{"compound": "NiMn2O8", "space_group": "P-3", "method": "r2SCAN+U+rVV10 and HSE06", "highest LO frequency of the IR-active modes [1/cm]": 1068}
{"compound": "SrAg2F8", "space_group": "I422", "method": "r2SCAN", "highest LO frequency of the IR-active modes [1/cm]": 631}
{"compound": "Ba4TiP4", "space_group": "P-43n", "method": "r2SCAN and r2SCAN+rVV10", "highest LO frequency of the IR-active modes [1/cm]": 395}
{"compound": "CsBi2Br7", "space_group": "P-1", "method": "r2SCAN and r2SCAN+rVV10", "highest LO frequency of the IR-active modes [1/cm]": 202}
{"compound": "Mg2Sn3O8", "space_group": "C2/m", "method": "r2SCAN", "highest LO frequency of the IR-active modes [1/cm]": 712}
{"compound": "CuAu-I-type GaSb0.5As0.5", "method": "r2SCAN and r2SCAN+rVV10", "highest LO frequency of the IR-active modes [1/cm]": 260}
{"compound": "Ca2V3O8", "space_group": "P6_3", "method": "r2SCAN+U and HSE06", "highest LO frequency of the IR-active modes [1/cm]": 788}
{"compound": "ScIrO4", "space_group": "P2_1/c", "method": "PBEsol+U", "highest LO frequency of the IR-active modes [1/cm]": 707}
{"compound": "SnSbBS4", "space_group": "P21", "method": "r2SCAN and r2SCAN+rVV10", "highest LO frequency of the IR-active modes [1/cm]": 915}
{"compound": "Sr2P7I", "space_group": "P2_13", "method": "r2SCAN and r2SCAN+rVV10", "highest LO frequency of the IR-active modes [1/cm]": 465}
{"compound": "ordered Sr0.5Ca1.5Sn", "space_group": "Pmc2_1", "method": "r2SCAN", "highest LO frequency of the IR-active modes [1/cm]": 207}
{"compound": "MgPtTeO6", "space_group": "P-31c", "method": "r2SCAN", "highest LO frequency of the IR-active modes [1/cm]": 706}
{"compound": "CoSeO3·2H2O", "space_group": "P21/c", "method": "r2SCAN+U and HSE06", "highest LO frequency of the IR-active modes [1/cm]": 3577}
{"compound": "W3Te4Se2", "space_group": "P-6m2", "method": "r2SCAN and r2SCAN+rVV10", "highest LO frequency of the IR-active modes [1/cm]": 293}
{"compound": "RbLaSe2", "space_group": "R-3m", "method": "r2SCAN and r2SCAN+rVV10", "highest LO frequency of the IR-active modes [1/cm]": 198}
{"compound": "Cd5Te4S", "space_group": "R3m", "method": "r2SCAN and r2SCAN+rVV10", "highest LO frequency of the IR-active modes [1/cm]": 281}
{"compound": "Y2ZnO4", "space_group": "C2/m", "method": "r2SCAN", "highest LO frequency of the IR-active modes [1/cm]": 753}
{"compound": "verneite (Na2Ca3Al2F14)", "method": "r2SCAN", "highest LO frequency of the IR-active modes [1/cm]": 685}
{"compound": "CsHS2O7", "space_group": "P-1", "method": "r2SCAN", "highest LO frequency of the IR-active modes [1/cm]": 2875}
{"compound": "BiMnSbO6", "space_group": "P-31c", "method": "r2SCAN+U and PBEsol+U", "highest LO frequency of the IR-active modes [1/cm]": 669}
{"compound": "InCrO3", "space_group": "R-3", "method": "r2SCAN+U and HSE06", "highest LO frequency of the IR-active modes [1/cm]": 688}
{"compound": "La4N2Te3", "space_group": "Pnma", "method": "r2SCAN and r2SCAN+rVV10", "highest LO frequency of the IR-active modes [1/cm]": 542}
{"compound": "BiVO(PO4)", "space_group": "P-1", "method": "r2SCAN+U and HSE06", "highest LO frequency of the IR-active modes [1/cm]": 1123}
{"compound": "C2H6N4O4PRb", "space_group": "Fdd2", "method": "r2SCAN and r2SCAN+rVV10", "highest LO frequency of the IR-active modes [1/cm]": 3564}